Simulation summary

According to r²SCAN+rVV10, ordered W0.5Mo0.5Se2 [Cmm2] has a volume of 21.1 Å³ per atom.